compound  case  method  remark  result
substitution equilibrium [Si(C2O4)2(OH)2]²⁻ + C2H2O4 ⇄ [Si(C2O4)3]²⁻ + 2 H2O in aqueous medium  ligand, in any protonation state: oxalate  r2SCAN-D4/SMD//B3LYP-D4 with no outer waters  not checked against measurements, and ωB97M-V/SMD's mean absolute error on binding constants is 9.3 log units  log10 of the equilibrium constant at 25 °C 9.5
aqueous-phase complexation reaction Zr(OH)4(H2O)2 + C7H5NO4 ⇌ Zr(C7H3NO4)(OH)2(H2O)2 + 2 H2O  ligand, in any protonation state: dipicolinate  r2SCAN-D4/SMD//B3LYP-D4 with no outer waters  not checked against measurements, and ωB97M-V/SMD's mean absolute error on binding constants is 9.3 log units  log10 of the equilibrium constant at 25 °C 18.0
reaction of [NbO(C2O4)(OH)(H2O)2] with C2H2O4 in water to give [NbO(C2HO4)(C2O4)(H2O)2] and H2O  ligand, in any protonation state: oxalate  ωB97M-V/SMD//B3LYP-D4 with no outer waters  not checked against measurements, and ωB97M-V/SMD's mean absolute error on binding constants is 9.3 log units  log10 of the equilibrium constant at 25 °C 0.4; standard Gibbs energy of reaction at 25 °C -2.3 kJ/mol
exchange equilibrium [Hf(C2O4)(OH)4]^2- + C2H2O4 <=> [Hf(C2O4)2(OH)2(H2O)]^2- + H2O in aqueous medium  ligand, in any protonation state: oxalate  ωB97M-V/SMD//B3LYP-D4 with 12 explicit outer waters  not checked against measurements, and ωB97M-V/SMD's mean absolute error on binding constants is 2.5 log units  log10 of the equilibrium constant at 25 °C 18.1; standard Gibbs energy of reaction at 25 °C -103.6 kJ/mol